DFT results

Formula, Symmetry, System, Theory, Remark, Result
cubic Y2O3, Ia-3, "interstitial Al, in the lowest form on its migration path", DFT-PBEsol, not checked against measurements, "V_rel (q = +3, EF = VBM) 16.2 Å^3; trace of the relaxation volume tensor for q = +3, EF at the CBM 28.5 Å^3"
baddeleyite (ZrO2), -, "O_i-O_i, lowest-energy structure taken separately for each charge", DFT (r2SCAN), not checked against measurements, "V_rel (q = +2, EF = VBM) 8.7 Å^3; trace of the relaxation volume tensor for q = +2, EF at the CBM 8.9 Å^3; rate of change of the formation energy with equibiaxial tensile strain in (001), charge +2, Fermi level at the top of the valence band -68 meV/%; dE^f/dε under [100] uniaxial tension, charge state +2, EF = EV -4 meV/%"
Ta, "Im-3m, no. 229", "one chlorine atom captured by a single vacancy, Cl at a site neighboring 5 Ta", DFT (r2SCAN), "rough, from a coarse k-mesh", relaxation volume 2.2 Å^3
Al5W, "P6322, no. 182", off-center Cl on the W site, DFT (r2SCAN), -, Ω_rel (supercell size: 216 sites) 17.0 Å^3; nearest defect atom–Al distance 2.31 Å; displacement of the Cl defect atom from its site center 1.02 Å
C, Fd-3m, "B on C's site next to B on C's site, in its lowest form at each charge", DD-r2SCAN, the pair may not be bound, "V_rel (q = -2, EF = VBM) 3.8 Å^3; trace of the relaxation volume tensor for q = -2, EF at the CBM 2.1 Å^3; rate of change of the formation energy with equibiaxial tensile strain in (001), charge -2, Fermi level at the top of the valence band -201 meV/%; lowest slope of formation energy vs. tensile strain among defect orientations, uniaxial stress along [110], charge -2, Fermi level at the valence band maximum -100 meV/%; strain coefficient of the formation energy (tension positive) for uniaxial loading along [110] with free lateral relaxation, most positive over orientations, charge -2, Fermi level at EV -98 meV/%"
HfO2, "Pca21, no. 29", "Ni_i, lowest-energy structure on the migration pathway", DFT (r2SCAN), not checked against measurements, "V_rel (q = +2, EF = VBM) 14.1 Å^3; trace of the relaxation volume tensor for q = +2, EF at the CBM 17.7 Å^3"
4H-SiC, P63mc, "interstitial F next to interstitial F, in its lowest form at each charge", DFT (r2SCAN), the pair may not be bound; not checked against measurements, "V_rel (q = -2, EF = VBM) 18.2 Å^3; trace of the relaxation volume tensor for q = -2, EF at the CBM 17.5 Å^3; rate of change of the formation energy with equibiaxial tensile strain in (001), charge -2, Fermi level at the top of the valence band -379 meV/%; dE^f/dε under [100] uniaxial tension, charge state -2, EF = EV -152 meV/%"
Ru2Al3, "I4/mmm, no. 139", "Ti_Al, Al site, Wyckoff 4e", DFT (r2SCAN), -, Ω_rel (supercell size: 245 sites) 2.9 Å^3; nearest defect atom–Ru distance 2.51 Å; Bader net charge of the titanium atom forming the defect 1.37 e
c-BN, -, "C_N, lowest-energy structure taken separately for each charge", DD-r2SCAN, not checked against measurements, "V_rel (q = -1, EF = VBM) 2.2 Å^3; trace of the relaxation volume tensor for q = -1, EF at the CBM 1.6 Å^3; rate of change of the formation energy with equibiaxial tensile strain in (001), charge -1, Fermi level at the top of the valence band -88 meV/%; dE^f/dε under [110] uniaxial tension, charge state -1, EF = EV -45 meV/%"
diamond cubic Si, Fd-3m, "Au on Si's site, in its lowest form at each charge", DD-r2SCAN, the spin is unsure, "V_rel (q = +1, EF = VBM) 2.4 Å^3; trace of the relaxation volume tensor for q = +1, EF at the CBM -0.3 Å^3; biaxial strain coefficient of the defect formation energy ((001) plane, tensile positive), lowest value over all orientations, charge state +1, Fermi energy at the valence-band edge -101 meV/%; largest (most positive) strain derivative of the formation energy among defect orientations, (001) biaxial tension, charge state +1, Fermi level at the valence band maximum 146 meV/%; lowest slope of formation energy vs. tensile strain among defect orientations, uniaxial stress along [110], charge +1, Fermi level at the valence band maximum -47 meV/%; strain coefficient of the formation energy (tension positive) for uniaxial loading along [110] with free lateral relaxation, most positive over orientations, charge +1, Fermi level at EV 68 meV/%"
wurtzite AlN, "P63mc, no. 186", "Mg_Al-V_Al, lowest-energy structure taken separately for each charge", DD-r2SCAN, the pair may not be bound; not checked against measurements, "V_rel (q = -2, EF = VBM) 9.6 Å^3; trace of the relaxation volume tensor for q = -2, EF at the CBM -4.4 Å^3; rate of change of the formation energy with equibiaxial tensile strain in (001), charge -2, Fermi level at the top of the valence band -477 meV/%; lowest slope of formation energy vs. tensile strain among defect orientations, uniaxial stress along [100], charge -2, Fermi level at the valence band maximum -193 meV/%; strain coefficient of the formation energy (tension positive) for uniaxial loading along [100] with free lateral relaxation, most positive over orientations, charge -2, Fermi level at EV -158 meV/%"
zinc-blende Si0.5Ge0.5, -, "S_Si, ordered alloy, ground-state structure in each charge state", hybrid DFT (HSE06), not checked against measurements, "V_rel (q = +1, EF = VBM) 4.2 Å^3; trace of the relaxation volume tensor for q = +1, EF at the CBM 1.4 Å^3; rate of change of the formation energy with equibiaxial tensile strain in (001), charge +1, Fermi level at the top of the valence band -29 meV/%; dE^f/dε under [110] uniaxial tension, charge state +1, EF = EV -14 meV/%"
α-Al2O3, R-3c, "vacancy of Al next to interstitial H, in its lowest form at each charge", DD-r2SCAN, the spin is unsure; not checked against measurements, relaxation volume ΔV_rel of the 0 charge state 3.5 Å^3
wurtzite GaN, "P63mc, no. 186", "P_N-F_i, lowest-energy structure taken separately for each charge", hybrid DFT (HSE06), not checked against measurements, "V_rel (q = +1, EF = VBM) 22.0 Å^3; trace of the relaxation volume tensor for q = +1, EF at the CBM 28.1 Å^3; rate of change of the formation energy with equibiaxial tensile strain in (001), charge +1, Fermi level at the top of the valence band -381 meV/%; lowest slope of formation energy vs. tensile strain among defect orientations, uniaxial stress along [100], charge +1, Fermi level at the valence band maximum -160 meV/%; strain coefficient of the formation energy (tension positive) for uniaxial loading along [100] with free lateral relaxation, most positive over orientations, charge +1, Fermi level at EV -114 meV/%"
InP, "F-43m, no. 216", "gallium on an indium site at a coherent twin boundary (CTB) on (111), rotational twin, charge state 0", r2SCAN (VASP), -, ΔV_rel at a site remote from the fault plane -13.4 Å^3
zircon-type HfSiO4, -, "P_Si-H_i, lowest-energy structure taken separately for each charge", hybrid DFT (HSE06), not checked against measurements, "relaxation volume ΔV_rel of the 0 charge state 0.0 Å^3; rate of change of formation energy with (001) in-plane biaxial tensile strain at charge 0 14 meV/%; lowest slope of formation energy vs. tensile strain among defect orientations, uniaxial stress along [100], charge 0 -4 meV/%; maximum ∂E_form/∂ε over orientations, uniaxial tension along [100] with lateral relaxation, charge state 0 17 meV/%"
α-quartz GeO2, -, "P_Ge, lowest-energy structure taken separately for each charge", DD-r2SCAN, not checked against measurements, "V_rel (q = +1, EF = VBM) -10.8 Å^3; trace of the relaxation volume tensor for q = +1, EF at the CBM -3.2 Å^3; rate of change of the formation energy with equibiaxial tensile strain in (001), charge +1, Fermi level at the top of the valence band 35 meV/%; lowest slope of formation energy vs. tensile strain among defect orientations, uniaxial stress along [100], charge +1, Fermi level at the valence band maximum -1 meV/%; strain coefficient of the formation energy (tension positive) for uniaxial loading along [100] with free lateral relaxation, most positive over orientations, charge +1, Fermi level at EV 20 meV/%"
B1 TiC, -, Rh_Ti, DFT (r2SCAN), not checked against measurements, "relaxation volume -0.5 Å^3; biaxial strain coefficient of the formation energy, (001) plane, tensile strain positive 14 meV/%; dE_f/dε (uniaxial stress ∥ [100], tensile ε > 0) 5 meV/%"
GaSb, "F-43m, no. 216", "Sc_Ga at the (110) APB, net charge 0 e", r2SCAN (VASP), -, ΔV_rel at a site remote from the fault plane 15.3 Å^3
α-quartz SiO2, -, "C_Si-V_O, lowest-energy structure taken separately for each charge", hybrid DFT (HSE06), depends on the cell's size; not checked against measurements, "V_rel (q = -1, EF = VBM) -36.3 Å^3; trace of the relaxation volume tensor for q = -1, EF at the CBM -53.1 Å^3"
ordered Hf0.5Zr0.5O2, "Pc, no. 7", "Si_Hf-V_O, ordered alloy, ground-state structure in each charge state", DFT (r2SCAN), not checked against measurements, "V_rel (q = -1, EF = VBM) 2.9 Å^3; trace of the relaxation volume tensor for q = -1, EF at the CBM 0.8 Å^3"
bixbyite In2O3, "Ia-3, no. 206", "V_O, lowest-energy structure taken separately for each charge", hybrid DFT (HSE06), not checked against measurements, "V_rel (q = +2, EF = VBM) 4.0 Å^3; trace of the relaxation volume tensor for q = +2, EF at the CBM 15.8 Å^3; biaxial strain coefficient of the defect formation energy ((001) plane, tensile positive), lowest value over all orientations, charge state +2, Fermi energy at the valence-band edge -45 meV/%; largest (most positive) strain derivative of the formation energy among defect orientations, (001) biaxial tension, charge state +2, Fermi level at the valence band maximum -41 meV/%; lowest slope of formation energy vs. tensile strain among defect orientations, uniaxial stress along [110], charge +2, Fermi level at the valence band maximum -39 meV/%; strain coefficient of the formation energy (tension positive) for uniaxial loading along [110] with free lateral relaxation, most positive over orientations, charge +2, Fermi level at EV 10 meV/%"
InGaZnO4, "P2/m, no. 10", "N_O-N_O, cation-ordered phase, lowest-total-energy configuration at each defect charge", hybrid DFT (HSE06), not checked against measurements, "V_rel (q = +1, EF = VBM) 4.7 Å^3; trace of the relaxation volume tensor for q = +1, EF at the CBM 8.4 Å^3"
TiAl3, I4/mmm, "C migration by the interstitial mechanism, at the highest saddle for diffusion in three dimensions, C next to 1 Ti and 3 Al", DFT (r2SCAN), "rough, from a coarse k-mesh", relaxation volume 9.7 Å^3